Simulation summary

DFT-LDA predicts that non-polar orthorhombic (Pbcn) HfO2 with La on 3.12% of the cation sites and V on 3.12% of the cation sites (stress-free, one quasi-random Hf30LaVO64 cell) (remark: not checked against measurements) has a shortest lattice parameter of the pseudocubic cell of 4.918 Å, an intermediate pseudo-cubic cell parameter of 5.122 Å and a longest pseudocubic lattice parameter of 5.582 Å.

DFT-LDA predicts that antipolar orthorhombic (Pbca) Hf0.5Zr0.5O2 with uncompensated vacancies on 1.56% of the O sites (clamped to the polar phase's (111) plane at +2% biaxial strain, in its own lowest orientation, one quasi-random Hf16Zr16O63 cell) (remark: not checked against measurements) has a shortest lattice parameter of the pseudocubic cell of 5.022 Å, an intermediate pseudo-cubic cell parameter of 5.043 Å and a longest pseudocubic lattice parameter of 5.237 Å.

r2SCAN meta-GGA gives ZrO2 (polar orthorhombic Pca2₁) doped with Zn on 3.12% of the cation sublattice and charge-balanced by vacancies on 1.56% of O sites (0% biaxial strain relative to the polar phase's (001) plane, lowest-energy orientation for this phase, one Zr31ZnO63 SQS cell) (remark: not checked against measurements) a shortest lattice parameter of the pseudocubic cell of 5.070 Å, an intermediate pseudo-cubic cell parameter of 5.109 Å and a longest pseudocubic lattice parameter of 5.280 Å.

DFT (PBEsol) gives Pca2₁ ZrO2 with an uncompensated oxygen-vacancy concentration of 1.56% of the O sublattice (lattice-matched to the (001) plane of the polar phase at 0% biaxial strain, in its own lowest-energy orientation, Zr32O63 supercell) (remark: not checked against measurements) a shortest lattice parameter of the pseudocubic cell of 5.051 Å, an intermediate pseudo-cubic cell parameter of 5.061 Å and a longest pseudocubic lattice parameter of 5.255 Å.

DFT-LDA predicts that Hf0.5Zr0.5O2 (polar orthorhombic Pca2₁) doped with Ba on 3.12% of the cation sublattice and charge-balanced by vacancies on 1.56% of O sites (+2% biaxial strain relative to the polar phase's (111) plane, lowest-energy orientation for this phase, one Zr16Hf15BaO63 SQS cell) (remark: not checked against measurements) has a shortest lattice parameter of the pseudocubic cell of 5.043 Å, an intermediate pseudo-cubic cell parameter of 5.070 Å and a longest pseudocubic lattice parameter of 5.259 Å.

DFT-LDA gives P42/nmc-phase ZrO2 whose cation sites are 6.25% Al and whose anion sites are 3.12% H (σ = 0, single SQS configuration, Zr30Al2O62H2) (remark: not checked against measurements) a shortest lattice parameter of the pseudocubic cell of 5.010 Å, an intermediate pseudo-cubic cell parameter of 5.012 Å and a longest pseudocubic lattice parameter of 5.105 Å.

r2SCAN meta-GGA gives polar orthorhombic (Pca21) Hf0.5Zr0.5O2 with Ba on 6.25% of the cation sites and compensating vacancies on 3.12% of the O sites (clamped to the polar phase's (111) plane at -2% biaxial strain, in its own lowest orientation, one quasi-random Hf15Zr15Ba2O62 cell) (remark: not checked against measurements) a shortest lattice parameter of the pseudocubic cell of 5.019 Å, an intermediate pseudo-cubic cell parameter of 5.108 Å and a longest pseudocubic lattice parameter of 5.273 Å.

DFT (PBEsol) gives Ga-doped monoclinic ZrO2 (P21/c) with Ga on 12.5% of cation sites and charge-compensating vacancies on 3.12% of O sites (0% biaxial strain relative to the polar phase's (111) plane, lowest-energy orientation for this phase, one Zr28Ga4O62 SQS cell) (remark: not checked against measurements; the monoclinic phase is strongly distorted) a shortest lattice parameter of the pseudocubic cell of 5.072 Å, an intermediate pseudo-cubic cell parameter of 5.155 Å and a longest pseudocubic lattice parameter of 5.401 Å.

r2SCAN meta-GGA gives P21/c HfO2 with 3.12% of the cations replaced by Ca and 3.12% by W (σ = 0, single SQS configuration, Hf30CaWO64) (remark: not checked against measurements) a shortest lattice parameter of the pseudocubic cell of 5.119 Å, an intermediate pseudo-cubic cell parameter of 5.185 Å and a longest pseudocubic lattice parameter of 5.295 Å.

DFT-LDA predicts that antipolar orthorhombic (Pbca) ZrO2 with Ge on 6.25% of the cation sites and Sn on 6.25% of the cation sites (stress-free, one quasi-random Zr28Ge2Sn2O64 cell) (remark: not checked against measurements) has a shortest lattice parameter of the pseudocubic cell of 4.978 Å, an intermediate pseudo-cubic cell parameter of 5.016 Å and a longest pseudocubic lattice parameter of 5.180 Å.

DFT-LDA predicts that monoclinic (P21/c) HfO2 with Sc on 6.25% of the cation sites and H on 3.12% of the anion sites (stress-free, one quasi-random Hf30Sc2O62H2 cell) (remark: not checked against measurements) has a shortest lattice parameter of the pseudocubic cell of 5.054 Å, an intermediate pseudo-cubic cell parameter of 5.126 Å and a longest pseudocubic lattice parameter of 5.219 Å.

r2SCAN meta-GGA predicts that yttrium and vanadium co-doped o-HfO2 (Pbcn), dopant contents 3.12% Y and 3.12% V of cation sites (σ = 0, single SQS configuration, Hf30YVO64) (remark: not checked against measurements) has a shortest lattice parameter of the pseudocubic cell of 4.906 Å, an intermediate pseudo-cubic cell parameter of 5.213 Å and a longest pseudocubic lattice parameter of 5.738 Å.

DFT-LDA gives P21/c HfO2 with 12.5% of the cations replaced by Al and 6.25% by W (σ = 0, single SQS configuration, Hf26Al4W2O64) (remark: not checked against measurements) a shortest lattice parameter of the pseudocubic cell of 5.006 Å, an intermediate pseudo-cubic cell parameter of 5.056 Å and a longest pseudocubic lattice parameter of 5.221 Å.

DFT (PBEsol) gives aluminum and vanadium co-doped o-HfO2 (Pbcn), dopant contents 6.25% Al and 6.25% V of cation sites (σ = 0, single SQS configuration, Hf28Al2V2O64) (remark: not checked against measurements) a shortest lattice parameter of the pseudocubic cell of 4.858 Å, an intermediate pseudo-cubic cell parameter of 5.135 Å and a longest pseudocubic lattice parameter of 5.654 Å.

r2SCAN meta-GGA predicts that t-ZrO2:Nd (P42/nmc) with 6.25% Nd on the cation sublattice and 1.56% charge-compensating V_O on the O sublattice (0% biaxial strain relative to the polar phase's (001) plane, lowest-energy orientation for this phase, one Zr30Nd2O63 SQS cell) (remark: not checked against measurements) has a shortest lattice parameter of the pseudocubic cell of 5.096 Å, an intermediate pseudo-cubic cell parameter of 5.129 Å and a longest pseudocubic lattice parameter of 5.311 Å.

r2SCAN+rVV10 predicts that gallium-doped Hf0.5Zr0.5O2, antipolar orthorhombic phase (Pbca), 12.5% of cation sites doped, 3.12% of oxygen sites vacant as compensation (-2% biaxial strain relative to the polar phase's (001) plane, lowest-energy orientation for this phase, one Hf14Zr14Ga4O62 SQS cell) (remark: not checked against measurements) has a shortest lattice parameter of the pseudocubic cell of 4.915 Å, an intermediate pseudo-cubic cell parameter of 5.146 Å and a longest pseudocubic lattice parameter of 5.197 Å.

r2SCAN meta-GGA predicts that antipolar o-ZrO2 (Pbca) (lattice-matched to the polar phase's (101) plane under -1% biaxial strain, in its own preferred orientation by energy) (remark: not checked against measurements) has a shortest lattice parameter of the pseudocubic cell of 5.021 Å, an intermediate pseudo-cubic cell parameter of 5.090 Å and a longest pseudocubic lattice parameter of 5.264 Å.